1. rhombohedral magnesium zinc oxide MgZn₂O₃ (space group R3m, No. 160): r²SCAN mean atomic volume 12 Å3/atom
2. rhombohedral potassium palladium fluoride KPdF₃ (space group R3̄c, No. 167): r²SCAN mean atomic volume 15 Å3/atom
3. tetragonal magnesium zinc sulfide MgZnS₂ (space group P4̄m2, No. 115): r²SCAN mean atomic volume 21 Å3/atom